Calculated properties

We ran r²SCAN+rVV10 with PBEsol's Born charges and ε∞ on perovskite SrTiO3 with 1 La_Sr and 1 Li_Sr substitutions in 8 formula units (lowest arrangement found, stress-free, space group Amm2, pseudocubic axes a ≤ b ≤ c, single domain at 0 K and fixed strain) (remark: this method missed its lab check; the cell is polar, so this may be a frozen ferroelectric's response; omits the quantum motion that keeps real SrTiO3 non-polar) and found that its a-axis large-signal dielectric constant κ for a ±1 MV/cm field swing is 124, its dielectric polarisation induced along a by a 1 MV cm⁻¹ field is 10.93 μC/cm2 and its energy storage density at 1 MV/cm along the a axis is 5.04 J/cm³. We ran LDA on anatase-type TiO2 with S occupying 1 of the O sites in 8 formula units (stress-free, space group Cm, the ideal anatase cell's axes a ≤ b, single domain at 0 K and fixed strain) (remark: the same calculation in r2SCAN+rVV10 missed its lab check; functionals give different space groups; the cell is polar, so this may be a frozen ferroelectric's response) and found that its ΔD/(ε_0 ΔE) along b between E = ±1 MV/cm is 94.0, its induced polarization ΔP along b at E = 1 MV/cm is 8.23 μC/cm2 and its b-axis energy storage density (ESD) at 1 MV/cm is 3.39 J/cm³. We ran LDA on rutile TiO2–HfO2 with (100) superlattice ordering (3 and 3 cation planes in turn, stress-free, space group P2, the ideal rutile cell's axes, single domain at 0 K and fixed strain) (remark: the same calculation in r2SCAN+rVV10 missed its lab check; the cell is polar, so this may be a frozen ferroelectric's response; undoped rutile TiO2 comes out much too soft) and found that its out-of-plane ε_r between E = ±1 MV/cm is 37.8, its polarization change ΔP_⊥ under 1 MV/cm applied normal to the layers is 3.26 μC/cm2 and its energy stored per unit volume at 1 MV/cm along the layer normal is 1.63 J/cm³. We ran PBEsol on rutile TiO2 ((100) film at +0.5% biaxial strain, space group C2, the ideal rutile cell's axes, single domain at 0 K and fixed strain) (remark: the same calculation in r2SCAN+rVV10 missed its lab check; its symmetry isn't settled; undoped rutile TiO2 comes out much too soft) and found that its relative permittivity normal to the film between −1 and +1 MV/cm is 278, its induced out-of-plane polarisation at a field of 1 MV/cm is 24.53 μC/cm2 and its out-of-plane W_st at 1 MV/cm is 10.33 J/cm³. We ran r²SCAN+rVV10 with PBEsol's Born charges and ε∞ on an anatase cell of 8 TiO2 units in which lanthanum replaces 1 of the titanium atoms and chlorine replaces 1 of the oxygen atoms (lowest arrangement found, stress-free, space group Cm, the ideal anatase cell's axes a ≤ b, single domain at 0 K and fixed strain) (remark: this method missed its lab check; the anatase cell is partly reconstructed; its symmetry isn't settled) and found that its a-axis large-signal dielectric constant κ for a ±1 MV/cm field swing is 33.8, its dielectric polarisation induced along a by a 1 MV cm⁻¹ field is 2.90 μC/cm2 and its energy storage density at 1 MV/cm along the a axis is 1.45 J/cm³. We ran PBEsol on the Ruddlesden-Popper phase Sr2TiO4 ((001) film clamped to the lattice of SrRuO3, space group I4/mmm, the ideal Ruddlesden-Popper cell's axes a ≤ b, single domain at 0 K and fixed strain) (remark: the same calculation in r2SCAN+rVV10 missed its lab check) and found that its relative permittivity normal to the film between −1 and +1 MV/cm is 19.1, its induced out-of-plane polarisation at a field of 1 MV/cm is 1.60 μC/cm2 and its out-of-plane W_st at 1 MV/cm is 0.80 J/cm³. When LaScO3 in its perovskite form ((001) film at +1% biaxial strain, space group P21/m, pseudocubic axes a ≤ b, single domain at 0 K and fixed strain) is calculated with r²SCAN+rVV10 with PBEsol's Born charges and ε∞ (remark: not checked against measurements), the relative permittivity normal to the film between −1 and +1 MV/cm is 28.7, the induced out-of-plane polarisation at a field of 1 MV/cm is 2.45 μC/cm2 and the out-of-plane W_st at 1 MV/cm is 1.22 J/cm³. We ran r²SCAN+rVV10 with PBEsol's Born charges and ε∞ on oxygen-deficient Dy-doped rutile TiO2 (2 Ti-site Dy and 1 O vacancy in 12 f.u.) (lowest arrangement found, stress-free, space group P1, the ideal rutile cell's axes a ≤ b, single domain at 0 K and fixed strain) (remark: this method missed its lab check; the rutile cell is partly reconstructed; the rutile cell can't hold a distortion that may lower it; the cell is polar, so this may be a frozen ferroelectric's response; undoped rutile TiO2 comes out much too soft) and found that its effective dielectric constant along the c axis over a ±1 MV/cm field range is 59.0, its P(1 MV/cm) − P(0) along c in the stiffer sense is 4.24 μC/cm2, its energy storage density at 1 MV/cm in the stiffer direction along the c axis is 2.07 J/cm³, its field-induced polarisation along c at 1 MV/cm, softer sense is 6.03 μC/cm2 and its energy stored per unit volume at 1 MV/cm with the field along c in the more easily polarised sense is 3.35 J/cm³. We ran r²SCAN+rVV10 with PBEsol's Born charges and ε∞ on the 8-formula-unit CaTiO3 perovskite supercell with 6 Sn substituted for Ti (one quasi-random cell, stress-free, space group P21, pseudocubic axes a ≤ b ≤ c, single domain at 0 K and fixed strain) (remark: not checked against measurements; r2SCAN+rVV10 overestimates undoped CaTiO3's permittivity) and found that its a-axis large-signal dielectric constant κ for a ±1 MV/cm field swing is 26.8, its induced polarization along the a axis at 1 MV/cm for the stiffer field polarity is 2.14 μC/cm2, its capacitive energy density at an a-axis electric field of 1 MV/cm with the stiffer polarity is 1.05 J/cm³, its induced dipole moment per unit volume along a at 1 MV/cm (softer bias polarity) is 2.43 μC/cm2 and its dielectric energy density under 1 MV/cm applied in the more polarizable sense along a is 1.25 J/cm³. When anatase TiO2 with 1 Ga for Ti and 1 interstitial Li in 16 formula units (lowest arrangement found, stress-free, space group C2, the ideal anatase cell's axes a ≤ b, single domain at 0 K and fixed strain) is calculated with LDA (remark: the same calculation in r2SCAN+rVV10 missed its lab check), the ΔD/(ε_0 ΔE) along b between E = ±1 MV/cm is 52.4, the induced polarization ΔP_b at 1 MV/cm (E ∥ b, polarity with the weaker response) is 4.54 μC/cm2, the stored energy density at 1 MV/cm along the b axis for the stiffer field polarity is 2.26 J/cm³, the b-axis polarisation at 1 MV/cm relative to zero field (softer sense) is 4.57 μC/cm2 and the volumetric capacitive energy density at 1 MV cm⁻¹ along b, for the field sign giving the larger induced polarization is 2.28 J/cm³. When CaTiO3 perovskite with 1 Ca on Ti sites and 1 oxygen vacancy per 8 f.u. (lowest arrangement found, stress-free, space group P1, pseudocubic axes a ≤ b ≤ c, single domain at 0 K and fixed strain) is calculated with r²SCAN+rVV10 with PBEsol's Born charges and ε∞ (remark: this method missed its lab check; the cell is polar, so this may be a frozen ferroelectric's response; r2SCAN+rVV10 overestimates undoped CaTiO3's permittivity), the a-axis large-signal dielectric constant κ for a ±1 MV/cm field swing is 125, the induced polarization along the a axis at 1 MV/cm for the stiffer field polarity is 8.78 μC/cm2, the capacitive energy density at an a-axis electric field of 1 MV/cm with the stiffer polarity is 3.86 J/cm³, the induced dipole moment per unit volume along a at 1 MV/cm (softer bias polarity) is 13.18 μC/cm2 and the dielectric energy density under 1 MV/cm applied in the more polarizable sense along a is 6.57 J/cm³. We ran PBEsol on PbTiO3 in its perovskite form ((001) film at +2% biaxial strain, space group Amm2, pseudocubic axes a ≤ b, single domain at 0 K and fixed strain) (remark: the same calculation in r2SCAN+rVV10 missed its lab check; the cell is polar, so this may be a frozen ferroelectric's response) and found that its relative permittivity normal to the film between −1 and +1 MV/cm is 119, its induced out-of-plane polarisation at a field of 1 MV/cm is 10.48 μC/cm2 and its out-of-plane W_st at 1 MV/cm is 5.18 J/cm³. When a (001) superlattice of rock-salt MgO and BeO (7 and 1 cation planes in turn, stress-free, space group P21, pseudocubic axes a ≤ b, single domain at 0 K and fixed strain) is calculated with PBEsol (remark: not checked against measurements; functionals give different space groups; r2SCAN+rVV10 misses the rise in permittivity seen in real (Be,Mg)O films), the out-of-plane ε_r between E = ±1 MV/cm is 13.0, the polarization change ΔP_⊥ under 1 MV/cm applied normal to the layers is 1.06 μC/cm2 and the energy stored per unit volume at 1 MV/cm along the layer normal is 0.53 J/cm³. When (Ga, F) co-substituted perovskite SrTiO3 (1 Ga on Ti sites and 1 F on O sites per 4 formula units) (lowest arrangement found, stress-free, space group Pm, pseudocubic axes a ≤ b ≤ c, single domain at 0 K and fixed strain) is calculated with r²SCAN+rVV10 with PBEsol's Born charges and ε∞ (remark: this method missed its lab check; the cell is polar, so this may be a frozen ferroelectric's response; omits the quantum motion that keeps real SrTiO3 non-polar), the a-axis large-signal dielectric constant κ for a ±1 MV/cm field swing is 75.2, the induced polarization along the a axis at 1 MV/cm for the stiffer field polarity is 6.42 μC/cm2, the capacitive energy density at an a-axis electric field of 1 MV/cm with the stiffer polarity is 3.06 J/cm³, the induced dipole moment per unit volume along a at 1 MV/cm (softer bias polarity) is 6.72 μC/cm2 and the dielectric energy density under 1 MV/cm applied in the more polarizable sense along a is 3.24 J/cm³. When an anatase cell of 8 TiO2 units in which phosphorus replaces 1 of the titanium atoms and nitrogen replaces 1 of the oxygen atoms (lowest arrangement found, stress-free, space group P1, the ideal anatase cell's axes a ≤ b, single domain at 0 K and fixed strain) is calculated with r²SCAN+rVV10 with PBEsol's Born charges and ε∞ (remark: this method missed its lab check; the cell is polar, so this may be a frozen ferroelectric's response), the ΔD/(ε_0 ΔE) along b between E = ±1 MV/cm is 62.5, the induced polarization ΔP_b at 1 MV/cm (E ∥ b, polarity with the weaker response) is 3.89 μC/cm2, the stored energy density at 1 MV/cm along the b axis for the stiffer field polarity is 1.84 J/cm³, the b-axis polarisation at 1 MV/cm relative to zero field (softer sense) is 7.00 μC/cm2 and the volumetric capacitive energy density at 1 MV cm⁻¹ along b, for the field sign giving the larger induced polarization is 3.76 J/cm³. We ran PBEsol on B/Ta co-substituted anatase TiO2 with 1 B and 1 Ta on the Ti sublattice per 8 f.u. (lowest arrangement found, stress-free, space group P1, the ideal anatase cell's axes a ≤ b, single domain at 0 K and fixed strain) (remark: the same calculation in r2SCAN+rVV10 missed its lab check; the cell is polar, so this may be a frozen ferroelectric's response) and found that its ΔD/(ε_0 ΔE) along b between E = ±1 MV/cm is 48.5, its induced polarization ΔP_b at 1 MV/cm (E ∥ b, polarity with the weaker response) is 4.14 μC/cm2, its stored energy density at 1 MV/cm along the b axis for the stiffer field polarity is 2.05 J/cm³, its b-axis polarisation at 1 MV/cm relative to zero field (softer sense) is 4.28 μC/cm2 and its volumetric capacitive energy density at 1 MV cm⁻¹ along b, for the field sign giving the larger induced polarization is 2.14 J/cm³. We ran PBEsol on anatase TiO2 with 2 Si for Ti in 8 formula units (one quasi-random cell, stress-free, space group C2/m, the ideal anatase cell's axes a ≤ b, single domain at 0 K and fixed strain) (remark: the same calculation in r2SCAN+rVV10 missed its lab check) and found that its ΔD/(ε_0 ΔE) along b between E = ±1 MV/cm is 34.6, its induced polarization ΔP along b at E = 1 MV/cm is 2.98 μC/cm2 and its b-axis energy storage density (ESD) at 1 MV/cm is 1.49 J/cm³. We ran PBEsol on oxygen-deficient Y-doped rutile TiO2 (2 Ti-site Y and 1 O vacancy in 8 f.u.) (lowest arrangement found, (001) film at +2% biaxial strain, space group Imm2, the ideal rutile cell's axes a ≤ b, single domain at 0 K and fixed strain) (remark: the same calculation in r2SCAN+rVV10 missed its lab check; undoped rutile TiO2 comes out much too soft) and found that its relative permittivity normal to the film between −1 and +1 MV/cm is 39.7, its induced out-of-plane polarisation at a field of 1 MV/cm is 3.42 μC/cm2 and its out-of-plane W_st at 1 MV/cm is 1.70 J/cm³. When CaTiO3 in its perovskite form ((001) film at +2% biaxial strain, space group Pmn21, pseudocubic axes a ≤ b, single domain at 0 K and fixed strain) is calculated with LDA (remark: the same calculation in r2SCAN+rVV10 missed its lab check; the cell is polar, so this may be a frozen ferroelectric's response; r2SCAN+rVV10 overestimates undoped CaTiO3's permittivity), the relative permittivity normal to the film between −1 and +1 MV/cm is 71.4, the induced out-of-plane polarisation at a field of 1 MV/cm is 6.23 μC/cm2 and the out-of-plane W_st at 1 MV/cm is 3.07 J/cm³. When oxygen-deficient Al-doped rutile TiO2 (2 Ti-site Al and 1 O vacancy in 16 f.u.) (lowest arrangement found, (001) film at -1% biaxial strain, space group Fmm2, the ideal rutile cell's axes a ≤ b, single domain at 0 K and fixed strain) is calculated with LDA (remark: the same calculation in r2SCAN+rVV10 missed its lab check; the rutile cell can't hold a distortion that may lower it; functionals disagree on whether it's polar; the cell is polar, so this may be a frozen ferroelectric's response; undoped rutile TiO2 comes out much too soft), the relative permittivity normal to the film between −1 and +1 MV/cm is 190, the induced out-of-plane polarisation at a field of 1 MV/cm is 16.78 μC/cm2 and the out-of-plane W_st at 1 MV/cm is 6.95 J/cm³. We ran r²SCAN+rVV10 with PBEsol's Born charges and ε∞ on rutile TiO2 with 1 Ti replaced by La and 1 by Sb in a supercell of 8 formula units (lowest arrangement found, stress-free, space group C2, the ideal rutile cell's axes a ≤ b, single domain at 0 K and fixed strain) (remark: this method missed its lab check; the rutile cell is partly reconstructed; functionals give different forms of the rutile cell; the cell is polar, so this may be a frozen ferroelectric's response; undoped rutile TiO2 comes out much too soft) and found that its effective dielectric constant along the c axis over a ±1 MV/cm field range is 51.5, its induced polarization along c at 1 MV/cm is 4.47 μC/cm2 and its energy storage density at 1 MV/cm along c is 2.23 J/cm³. We ran r²SCAN+rVV10 with PBEsol's Born charges and ε∞ on (La, Al) co-doped Ruddlesden-Popper Sr2TiO4 (1 La on Sr sites and 1 Al on Ti sites per 4 formula units) (lowest arrangement found, stress-free, space group Pmm2, the ideal Ruddlesden-Popper cell's axes a ≤ b, single domain at 0 K and fixed strain) (remark: this method missed its lab check) and found that its ΔD/(ε_0 ΔE) along b between E = ±1 MV/cm is 43.8, its induced polarization ΔP along b at E = 1 MV/cm is 3.79 μC/cm2 and its b-axis energy storage density (ESD) at 1 MV/cm is 1.88 J/cm³. When the rutile phase of TiO2 ((110) film strained 25% of the way to the lattice of RhO2, space group Ima2, the ideal rutile cell's axes a ≤ b, single domain at 0 K and fixed strain) is calculated with PBEsol (remark: the same calculation in r2SCAN+rVV10 missed its lab check; its symmetry isn't settled; undoped rutile TiO2 comes out much too soft), the relative permittivity normal to the film between −1 and +1 MV/cm is 276, the induced out-of-plane polarisation at a field of 1 MV/cm is 24.33 μC/cm2 and the out-of-plane W_st at 1 MV/cm is 8.53 J/cm³. When rutile-type TiO2 with 1 Ge substituted for Ti per 8 formula units ((110) film clamped to the lattice of IrO2, space group Cm, the ideal rutile cell's axes a ≤ b, single domain at 0 K and fixed strain) is calculated with r²SCAN+rVV10 with PBEsol's Born charges and ε∞ (remark: this method missed its lab check; for one orientation of the dopants; seems to include a switch that may be irreversible; the cell is polar, so this may be a frozen ferroelectric's response; undoped rutile TiO2 comes out much too soft), the relative permittivity normal to the film between −1 and +1 MV/cm is 220, the electric-field-induced polarisation at 1 MV/cm along the stiffer of the two film-normal directions is 17.40 μC/cm2 and the out-of-plane energy storage density at 1 MV/cm (stiffer polarity) is 5.91 J/cm³.